Calculated properties

Ta3Mo3C4 (P4mm); r2SCAN; cell parameter a: 3.117 angstrom; unit cell dimension c: 12.55 angstrom
CsSiTe3 (Cc), point defect Bi_Te (site 2 of 6), 1 of 24 replaced; HSE06; cell parameter a: 8.754 angstrom; lattice parameter b: 14.16 angstrom; unit cell dimension c: 13.65 angstrom; average distance from the dopant site to its nearest neighbor: 2.677 angstrom; relative change in volume per atom: 0.356 %
Mg3FeAl9Si5 (P31m), point defect As_Si (site 2 of 2), 1 of 15 replaced; r2SCAN; cell parameter a: 6.590 angstrom; unit cell dimension c: 7.857 angstrom; average bond length at the dopant site (9 nearest neighbors): 2.801 angstrom; relative change in volume per atom: 0.305 %
SrNi4O8 (R-3m), N substituting for O (site 2 of 2), 1 in 16; PBEsol; cell parameter a: 5.616 angstrom; unit cell dimension c: 17.58 angstrom; average bond length at the dopant site (3 nearest neighbors): 1.857 angstrom; relative change in volume per atom: -0.491 %
cubic antiperovskite K3OBr; HSE06; cell parameter a: 5.221 angstrom
cubic BaMoO3, point defect Cr_Mo, 1 of 8 replaced; r2SCAN (remark: doubtful: the cells may be in different spin or electronic states, so their differences needn't come from the stated change); cell parameter a: 4.038 angstrom; average bond length at the dopant site (6 nearest neighbors): 2.025 angstrom; relative change in volume per atom: 0.026 %
MgZnSn2As4 (I-4), Si substituting for As, 1 in 16; r2SCAN; cell parameter a: 5.947 angstrom; unit cell dimension c: 11.95 angstrom; average bond length at the dopant site (4 nearest neighbors): 2.555 angstrom; relative change in volume per atom: -0.130 %
MgLa2Pt3Zn4 (P-4m2); r2SCAN; cell parameter a: 4.087 angstrom; unit cell dimension c: 11.80 angstrom